First-principles data

We ran r2SCAN+rVV10 on PhSH adsorbed on hydroxylated anatase TiO2(001), with 4.7 terminal OH per nm² (molecularly adsorbed at 0.78 per nm²) (remark: the real surface's reconstruction is left out) and found that its E_def,surf is 0.06 eV, its molecular deformation energy on adsorption is 0.03 eV, its interaction energy between the distorted adsorbate and distorted surface is -0.91 eV and its non-local van der Waals contribution to the adsorption energy is -0.40 eV.
When the solution-phase binding step F⁻ + [SiF5(H2O)]⁻ ⇄ [SiF6]²⁻ + H2O (solvent: water) is calculated with ωB97M-V/C-PCM//B3LYP-D4 with no outer waters (remark: the same calculation in ωB97M-V/SMD missed its lab check), the log10 K_assoc at T = 25 °C is 15.2.
When the V_O–V_O complex in monoclinic HfO2 (ground-state configuration in each charge state) is calculated with HSE06 (remark: the supercell may bias an open shell's anisotropy; not checked against measurements), the dΔE_f/dε for (001) in-plane biaxial strain (positive in tension), q = -1, εF = 0 at the VBM is -26 meV/% and the slope of defect formation energy vs. tensile strain, uniaxial stress along [100], charge -1, Fermi level at the valence band edge is -54 meV/%.
We ran HSE06 on Cu_Ga in monoclinic Ga2O3 (charge +1, spin 3/2, on the Ga site with 6 O at a mean 2.00 Å, about Cs symmetry, nucleus: Cu with 6 O at 1.94 to 2.03 Å, part of the defect and with the most spin) (remark: transition-metal guests' couplings missed their lab check; the orbital term is left out, and may be large) and found that its ⁶³Cu anisotropic HFCC T with A∥ = A_iso + 2T is -9.81 MHz.
We ran ωB97M-V/SMD//B3LYP-D4 with 12 explicit outer waters on the aqueous-phase complex formation step [CoF(H2O)5]⁺ + F⁻ ⇄ [CoF2(H2O)4] + H2O (remark: this method missed its lab check; the method's mean absolute error on like measurements is 1.8 log units) and found that its log10 K_assoc at T = 25 °C is -2.1 and its standard Gibbs free energy of reaction at 25 °C is 12.1 kJ/mol.
We ran transition-state theory on r2SCAN+rVV10 on the reaction O-H* + MoO2Cl2 → O-MoO2Cl* + HCl at a full inhibitor layer of 1,2,4-triazole (bound by triazole + OH* → C2H2N3* + H2O; 3.4 per nm²), less one molecule per cell, on amorphous SiO2 with 4.1 OH/nm² (1.45 nm² periodic slab, gas held at 10 Pa) (remark: not checked against measurements; one patch of a glass that a learned potential made; the slab has a lower form; with estimated vibrations) and found that its log10 of the site-normalized net reaction rate in s⁻¹ at 250 °C, with competing channels neglected is 1.3, its log10 of the site-normalized net reaction rate in s⁻¹ at 400 °C, with competing channels neglected is 1.0 and its log10 of the site-normalized net reaction rate in s⁻¹ at 550 °C, with competing channels neglected is 0.8.
When a surface O atom (bonded to 3 Mo, and to Zr of the adsorbate; 0.1 Å above the adsorbate-free surface's top heavy atom; one of 2 alike) beside intact adsorbed ZrCp(NMe2)3 on Mo(110), with half a layer of O in threefold hollows (2×1) (coverage 0.89 per nm²) is calculated with RPBE ΔSCF on r2SCAN+rVV10 geometries (remark: its lab check passed, but had no case like this; at best metastable, as a reacted form is lower), the O 1s XPS peak position on a Fermi-referenced binding-energy scale calibrated with one measured line is 530.68 eV.
When Zn_Si in Si-I (neutral charge state, spin moment 2 μB, defect density 1×10²⁰ cm⁻³) is calculated with HSE06 (partly with r2SCAN force constants) + T-matrix and Boltzmann transport (remark: the same calculation in r2SCAN missed its lab check; leaves out scattering by the defect's spin or reorientation; rough, as its electronic state depends on the k-points), the κL (300 K, defect mass perturbation only) is 118 W/m·K and the κ_lat at 300 K with the defect modeled as a pure force-constant perturbation is 80.8 W/m·K.
We ran optB88-vdW//r2SCAN+rVV10 on the reaction MoO2Cl2 → MoOCl2* + O* at a full inhibitor layer of aniline (bound by aniline → C6H6N* + H*; 4.5 per nm²) on bare C54-TiSi2(001) (1.57 nm² cell) (remark: not checked against measurements; the slab has a lower form) and found that its reaction energy before product desorption, relative to the separated reactants is -0.84 eV.
We ran r2SCAN on an O atom (bonded to 2 In and 1 Zn; to 2 In and 1 Ga without the defect; 1.68 Å from the defect) at interstitial H (charge -1; as a hydroxyl; nearest metals Ga at 2.6 Å, In at 2.7 Å, In at 2.8 Å, In at 2.9 Å and Zn at 2.9 Å) in amorphous In-Ga-Zn-O (In:Ga:Zn = 1:4:1) (remark: not checked against measurements; a learned potential made the glass; metals trap two of the electrons, and in HSE06 such forms are almost never as stable as charge +1; includes a lasting rearrangement of the glass; without the cell's charged background, about 0.2 eV higher per unit of positive charge; with the core hole its sign may differ) and found that its ΔEB(O 1s, initial state) with respect to the pristine-film O average is -0.70 eV and its initial-state oxygen 1s core-electron binding energy minus that of the same atom without the defect is -0.04 eV.
When the reaction OSiO* → SiO* + O* on Si-terminated MnP-type RhSi(011) (axes b < a < c) is calculated with r2SCAN+rVV10//rev-vdW-DF2 (remark: not checked against measurements), the reaction energy for separately adsorbed reactants and products is 1.44 eV.
When reacted H2O2 (split into 2 × OH (on Ta)) on distorted cubic TaN(100) without adsorbates (surface coverage 0.65 nm⁻²) is calculated with r2SCAN on r2SCAN+rVV10 geometries (remark: the thin slab distorts; the surface is metastable, as it has a lower form; other products may be lower), the Φ (with adsorbate) is 3.52 eV.